- LaYP2 in R-3m, #166, selenium substitutional on phosphorus (Se_P), 7.14% Se-doped: optB88-vdW density of states within about 0.4 eV of the Fermi level 0.136 states/eV per atom
- Cd4SiGe3P4As4 in P1: DFT (r2SCAN) volume 23.5 Å³ per atom
- Si2CGe in Pmm2, neutral Ge vacancy (site 3 of 3), 48-atom cell: DFT (r2SCAN) mean outward shift of the defect site's first shell of neighbours -0.251 Å, largest shift of a host atom 0.415 Å
- Hg3Se2Te in Cc, #9, (010) surface plane, d_slab = 13.3 Å: DFT-LDA electron affinity 5.07 eV